DFT results

Within rev-vdW-DF2, a neutral Ta-on-Mo antisite defect in TaMoS<sub>4</sub> (P-6m2) (vs. pure elements, 24 atoms/cell) is found to have a formation enthalpy of -0.55 eV.
A neutral H interstitial in SnGeO4 (P-3m1) (24-atom cell, from the pure elements) was studied in rVV10, where its formation enthalpy equals -0.23 eV.
Within GGA-PBEsol, a neutral Te vacancy defect (site 1 of 5) in Sb<sub>4</sub>Te<sub>5</sub>Se (P1) (vs. pure elements, 30 atoms/cell) is found to have a formation enthalpy of 1.28 eV.
Within PET-MAD-S 1.6 (machine-learned potential), a neutral Hf vacancy defect in ZrHfCN (P4/mmm) (vs. pure elements, 32 atoms/cell) is found to have a formation enthalpy of 4.22 eV.
A neutral Zn vacancy (next to 4 S) in CdZn3S3Se (P3m1) (under +3% of biaxial strain in the (0001) plane (on the ordered crystal's own axes), 32-atom cell, from the pure elements) was studied in PBE+D4 (remark: doubtful: it includes the strain energy of another functional's geometry), where its formation enthalpy equals 4.01 eV.
A neutral Ge-on-Si antisite defect (next to 3 Ge and 1 Si) in SiGe (Pmc2<sub>1</sub>) (24-site supercell, μ_Ge at the Ge-rich limit) was studied in SevenNet-l3i5 (machine-learned potential), where its formation enthalpy equals -0.01 eV.
Within GGA-PBE, a neutral As vacancy defect (site 1 of 4) in Ga<sub>2</sub>NAs (Cm) (vs. pure elements, 32 atoms/cell) is found to have a formation enthalpy of 1.69 eV.
A neutral Si vacancy defect (next to 1 Mo, 3 Nb, 5 Si and 1 W) in MoWNbSi<sub>6</sub> (Fmm2) (vs. pure elements, 27 atoms/cell) was studied in PET-OMat-S (machine-learned potential), where its formation enthalpy equals 2.54 eV.
Within SevenNet-l3i5 (machine-learned potential), a neutral Ga vacancy defect (next to 8 Ga, 1 Nb and 3 Ta) in Ga<sub>6</sub>NbTa (C2/m) (vs. pure elements, 24 atoms/cell) is found to have a formation enthalpy of 1.05 eV.
Within MACE-MPA-0 (machine-learned potential), the neutral Sb self-interstitial in Al<sub>4</sub>GaSb<sub>5</sub> (Cm) (vs. pure elements, 30 atoms/cell) is found to have a formation enthalpy of 3.06 eV.
A neutral Hf vacancy defect in dihafnium sulfide (P6<sub>3</sub>/mmc) (24-site supercell, μ_S at the S-rich limit) was studied in rSCAN (remark: doubtful: it includes the strain energy of another functional's geometry), where its formation enthalpy equals 1.25 eV.
Within PET-OMat-S (machine-learned potential), a neutral Ti-on-Pb antisite defect (site 2 of 5) in Ti<sub>4</sub>HfPb<sub>5</sub>O<sub>15</sub> (Cm) (vs. pure elements, 25 atoms/cell) (remark: doubtful: it relaxed to a cell whose proportions differ from the given one's by over 8%) is found to have a formation enthalpy of -1.42 eV.
Within RPBE, a neutral Se vacancy defect in Pb<sub>3</sub>S<sub>2</sub>Se (P-3m1) (vs. pure elements, 24 atoms/cell) (remark: doubtful: it includes the strain energy of another functional's geometry) is found to have a formation enthalpy of 1.65 eV.
Within PET-OMAD-S (machine-learned potential), a neutral Si vacancy defect (site 3 of 3) in TaSi<sub>3</sub>C<sub>4</sub> (Cm) (vs. pure elements, 24 atoms/cell) (remark: doubtful: a label or description may not fit the structure that was computed) is found to have a formation enthalpy of 1.39 eV.
Within GGA-PBE, a neutral Al interstitial in Al3InO6 (R3) (40-atom cell, from the pure elements) is found to have a formation enthalpy of 4.66 eV.
A neutral Pb vacancy in matlockite (PbFCl) (P4/nmm) (24-atom cell, from the pure elements) was studied in SevenNet-0 (machine-learned potential), where its formation enthalpy equals 4.60 eV.
Within revTPSS, a neutral Se-on-S antisite defect (next to 2 Pt and 1 Sn) in PtSnS<sub>3</sub>Se (Ima2) (vs. pure elements, 24 atoms/cell) (remark: doubtful: it includes the strain energy of another functional's geometry) is found to have a formation enthalpy of 0.00 eV.
A neutral Ir vacancy defect in Al<sub>4</sub>CuIr (I422) (vs. pure elements, 24 atoms/cell) was studied in PET-OMat-S (machine-learned potential), where its formation enthalpy equals 2.63 eV.
Within r²SCAN, a neutral B vacancy defect (next to 6 B) in boron subphosphide (R-3m) (28-site supercell, μ_P at the P-rich limit) is found to have a formation enthalpy of 4.73 eV.
A neutral O vacancy defect (site 1 of 4) in W<sub>2</sub>ZnCdO<sub>8</sub> (P2) (vs. pure elements, 24 atoms/cell) was studied in GGA-PBE (remark: doubtful: it includes the strain energy of another functional's geometry), where its formation enthalpy equals 3.83 eV.
A neutral Cu vacancy defect in CuNiSi (F-43m) (vs. pure elements, 24 atoms/cell) was studied in GGA-PBEsol, where its formation enthalpy equals -0.65 eV.
Within GGA-PBE, a neutral Ag vacancy in Mg2AgCuSb2 (R3m) (24-atom cell, from the pure elements) is found to have a formation enthalpy of 0.09 eV.
Within LAK, a neutral Te-on-Zn antisite defect in zinc telluride (I-4m2) (in-plane strain: -1% biaxial, plane: (001), cell size: 32 atoms, μ_Te at the Te-rich limit) (remark: doubtful: it includes the strain energy of another functional's geometry) is found to have a formation enthalpy of 2.16 eV.
A neutral S vacancy defect (site 3 of 3) in Zn<sub>4</sub>S<sub>3</sub>Se (P3m1) (vs. pure elements, 32 atoms/cell) was studied in MACE-MPA-0 (machine-learned potential), where its formation enthalpy equals 3.94 eV.